With DFT-PBEsol, we obtain for L10 FeNi2Ga in I4/mmm an orbital moment of the most magnetic element of 0.059 μB.

With DFT-r2SCAN, we obtain for tetragonal CaFe2Si2 in I4/mmm, #139 (uniaxially strained by -1% along [001]) (remark: doubtful) an orbital moment of the most magnetic element of 0.055 μB, an energy relative to the unstrained cell of 0.712 meV/atom and a uniaxial stress, positive in tension of -1.538 GPa.

With DFT-r2SCAN, we obtain for cubic Fe3Al in Fm-3m, #225 (ε = -3.6% along [111], all other strain components zero) (remark: doubtful) an orbital moment of the most magnetic element of 0.054 μB, an energy relative to the unstrained cell of 12.90 meV/atom and a uniaxial stress, positive in tension of -11.26 GPa.

With rVV10, we obtain for tetragonal MnPt5Zn4 in P4/mmm, #123 an orbital moment of the most magnetic element of 0.058 μB, a Poisson's ratio (Hill average) of 0.337, a longitudinal speed of sound in a polycrystal of 4.154 km/s, a transverse speed of sound in a polycrystal of 2.058 km/s and an elastic Debye temperature of 278.8 K.

Calculations on tetragonal Fe2ZnSi in P4/mmm, #123 (ε = +4.5% along [001], all other strain components zero) with DFT-PBEsol yield an orbital moment of the most magnetic element of 0.034 μB, an energy relative to the unstrained cell of 16.39 meV/atom and a uniaxial stress, positive in tension of 10.23 GPa.

Calculations on orthorhombic HfMnCoPt in Pmmm, #47 with GAM yield an orbital moment of the most magnetic element of 0.011 μB.

Calculations on tetragonal ordered MnIn0.5Ga0.5 in P4/mmm, #123 with DFT (LDA) yield an orbital moment of the most magnetic element of 0.035 μB.

With rev-vdW-DF2, we obtain for trigonal MnS2 in P-3m1, #164 (+2.4% equibiaxial strain in (0001)) an orbital moment of the most magnetic element of 0.002 μB, an energy relative to the unstrained cell of 6.961 meV/atom and a mean in-plane stress, positive in tension of 3.079 GPa.

Calculations on VMnCoPt in Pmmm with DFT-PBEsol (remark: doubtful) yield an orbital moment of the most magnetic element of 0.024 μB, a shear modulus (Hill average) of 155.6 GPa, a Young's modulus (Hill average) of 383.4 GPa, a Poisson's ratio (Hill average) of 0.232, a longitudinal speed of sound in a polycrystal of 6.016 km/s and a transverse speed of sound in a polycrystal of 3.554 km/s.

Calculations on orthorhombic VMnIrRh in Pmmm, #47 (+4.5% biaxial strain in (001), no Poisson relaxation) with DFT (LDA) (remark: doubtful) yield an orbital moment of the most magnetic element of 0.037 μB, an energy relative to the unstrained cell of 93.80 meV/atom and a mean in-plane stress, positive in tension of 23.51 GPa.

Calculations on CrFeIr2 in Pmmm (+3% biaxial strain in the (001) plane) with DFT-PBEsol (remark: doubtful) yield an orbital moment of the most magnetic element of 0.093 μB, an energy relative to the unstrained cell of 44.24 meV/atom and a mean in-plane stress, positive in tension of 17.47 GPa.

Calculations on inverse Heusler Mn2CoGe in F-43m, #216 with DFT (LDA) yield an orbital moment of the most magnetic element of 0.013 μB.

Calculations on orthorhombic CoPt3 in Cmmm, #65 with DFT-r2SCAN yield an orbital moment of the most magnetic element of 0.080 μB, a Poisson's ratio (Hill average) of 0.319, a longitudinal speed of sound in a polycrystal of 4.532 km/s, a transverse speed of sound in a polycrystal of 2.336 km/s and an elastic Debye temperature of 319.0 K.

With DFT-r2SCAN, we obtain for hexagonal Mn3ZnGe2 in P6/mmm, #191 (remark: doubtful) an orbital moment of the most magnetic element of 0.003 μB.

Calculations on Fe2CoAlC in P4/mmm (at 3 GPa) with DFT-r2SCAN (remark: doubtful) yield an orbital moment of the most magnetic element of 0.033 μB.

With DFT (LDA), we obtain for cubic MoMnIrGe in F-43m, #216 (ε = +2% along [001], all other strain components zero) an orbital moment of the most magnetic element of 0.066 μB, an energy relative to the unstrained cell of 5.809 meV/atom and a uniaxial stress, positive in tension of 6.776 GPa.

Calculations on hexagonal NbFeAs in P-62m, #189 with DFT (LDA) (remark: not the ground state) yield an orbital moment of the most magnetic element of 0.015 μB, a Poisson's ratio (Hill average) of 0.324, a longitudinal speed of sound in a polycrystal of 6.364 km/s, a transverse speed of sound in a polycrystal of 3.251 km/s and an elastic Debye temperature of 456.6 K.

With DFT-PBEsol, we obtain for cubic CrRh3 in Pm-3m, #221 (+1% equibiaxial strain in (001)) an orbital moment of the most magnetic element of -0.002 μB, an energy relative to the unstrained cell of 3.632 meV/atom and a mean in-plane stress, positive in tension of 4.512 GPa.

With DFT (LDA), we obtain for tetragonal CoFeAl in I4mm, #107 an orbital moment of the most magnetic element of 0.057 μB.

With DFT (LDA), we obtain for tetragonal MnPdNiGa in I-4m2, #119 an orbital moment of the most magnetic element of 0.042 μB.

Calculations on cubic MnCo2Al in Fm-3m, #225 (+1.5% equibiaxial strain in (001)) with DFT (LDA) yield an orbital moment of the most magnetic element of 0.027 μB.

With DFT-r2SCAN, we obtain for CrIr3 in P63/mmc (+2.25% uniaxial strain along [0001], other dimensions held) (remark: doubtful) an orbital moment of the most magnetic element of 0.074 μB, an energy relative to the unstrained cell of 12.38 meV/atom and a uniaxial stress, positive in tension of 11.97 GPa.

With DFT (LDA), we obtain for cubic MnAgCuAl in F-43m, #216 (+2% equibiaxial strain in (001)) an orbital moment of the most magnetic element of 0.010 μB.

With DFT-PBEsol, we obtain for cubic MnCoPtAl in F-43m, #216 (-1% equibiaxial strain in (110)) an orbital moment of the most magnetic element of 0.028 μB, an energy relative to the unstrained cell of 3.213 meV/atom and a mean in-plane stress, positive in tension of -3.965 GPa.

With DFT-PBEsol, we obtain for Ni3Cu in Pmm2 an orbital moment of the most magnetic element of 0.041 μB.

Calculations on orthorhombic VMnIrNi in Pmmm, #47 with WC (remark: doubtful) yield an orbital moment of the most magnetic element of 0.028 μB.

Calculations on cubic MnRuRhGe in F-43m, #216 (-3% biaxial strain in (001), no Poisson relaxation) with DFT-PBEsol yield an orbital moment of the most magnetic element of 0.031 μB, an energy relative to the unstrained cell of 42.82 meV/atom and a mean in-plane stress, positive in tension of -18.41 GPa.

Calculations on tetragonal Mn4Pd3Ni in I4/mmm, #139 with rVV10 yield an orbital moment of the most magnetic element of 0.018 μB, a Poisson's ratio (Hill average) of 0.358, a longitudinal speed of sound in a polycrystal of 4.774 km/s, a transverse speed of sound in a polycrystal of 2.248 km/s and an elastic Debye temperature of 307.4 K.

With rVV10, we obtain for V5MnFe4 in P4/mmm an orbital moment of the most magnetic element of 0.019 μB, a Poisson's ratio (Hill average) of 0.342, a longitudinal speed of sound in a polycrystal of 6.571 km/s, a transverse speed of sound in a polycrystal of 3.223 km/s and an elastic Debye temperature of 470.1 K.

With DFT-r2SCAN, we obtain for tetragonal Fe2CrCSn in P4/mmm, #123 (+1% equibiaxial strain in (001)) (remark: doubtful) an orbital moment of the most magnetic element of 0.048 μB, an energy relative to the unstrained cell of 3.008 meV/atom and a mean in-plane stress, positive in tension of 3.365 GPa.

Calculations on tetragonal CoPd2Zn in P4mm, #99 (+0.75% equibiaxial strain in (001)) with DFT-PBEsol yield an orbital moment of the most magnetic element of 0.088 μB, an energy relative to the unstrained cell of 0.497 meV/atom and a mean in-plane stress, positive in tension of 0.747 GPa.

With DFT (LDA), we obtain for tetragonal Mn4Co3Pd in P4/mmm, #123 (remark: doubtful: it relaxed to a cell whose proportions differ from the given one's by over 8%) an orbital moment of the most magnetic element of 0.019 μB, a Poisson's ratio (Hill average) of 0.297, a longitudinal speed of sound in a polycrystal of 5.756 km/s, a transverse speed of sound in a polycrystal of 3.092 km/s and an elastic Debye temperature of 458.0 K.